First-principles data

- Ti2SiGeO8 (space group No. 71), neutral titanium vacancy, relative to the pure elements, supercell of 36 atoms: r2SCAN+rVV10 (remark: doubtful: it includes the strain energy of another functional's geometry) formation energy 15.3 eV
- Hf2SnSiO8 (space group No. 119), neutral hafnium vacancy (4-fold site), relative to the pure elements, supercell of 24 atoms: LDA formation energy 18.1 eV
- NbP (space group No. 109), neutral niobium vacancy, (001) biaxial strain ε = +1%, 36-atom cell, P-rich limit: SevenNet-0 (machine-learned potential) formation energy 0.3 eV
- CuPt-ordered In2PAs, neutral indium on the phosphorus site, relative to the pure elements, supercell of 28 atoms: PBE (remark: doubtful: it includes the strain energy of another functional's geometry) formation energy 2.6 eV
- LaAlSi (space group No. 109), neutral silicon on the aluminum site, relative to the pure elements, supercell of 30 atoms: r2SCAN formation energy 0.3 eV
- Y6AlGaC2 (space group No. 225), neutral gallium on the yttrium site, relative to the pure elements, supercell of 30 atoms: PBEsol formation energy 1.6 eV
- ZrCuSiP (space group P4/nmm), neutral P vacancy, 32-atom cell, from the pure elements: LDA (remark: doubtful: it includes the strain energy of another functional's geometry) formation energy 2.7 eV
- Ga3AlO6 (space group No. 146), neutral aluminum vacancy, relative to the pure elements, supercell of 40 atoms: PBEsol formation energy 12.3 eV
- TiSiC2 (space group No. 156), neutral titanium vacancy (site 3 of 3), relative to the pure elements, supercell of 36 atoms: r2SCAN formation energy 7.8 eV
- SnSi3Ge4 (space group No. 1), neutral lithium at an interstitial site, relative to the pure elements, supercell of 32 atoms: rev-vdW-DF2 (remark: doubtful: it includes the strain energy of another functional's geometry) formation energy -0.1 eV
- GeSb2S4, neutral germanium vacancy in a sheet, relative to the pure elements, supercell of 28 atoms: rev-vdW-DF2 formation energy 1.0 eV
- Nb6InSn (space group No. 200), neutral tin on the indium site, relative to the pure elements, supercell of 32 atoms: RPBE (remark: doubtful: it includes the strain energy of another functional's geometry) formation energy -0.8 eV